{"formula": "extra O atom at an interstitial site near the amorphous HfO₂/amorphous Al₂O₃ interface", "case": "distance to interface 2 = 5.1 Å, in a-Al₂O₃, CN(O) = 2 at q = +2, CN(Al) = 3 at q = -2", "xc": "r2SCAN", "remark": "one site in one model; includes a wider rearrangement of the stack; the defect moves or rebonds away from this site; not converged with the cell's size; the same calculation in HSE06 missed its lab check", "effective electron correlation energy, U_eff, of the defect in charge state -1 [eV]": -1.24}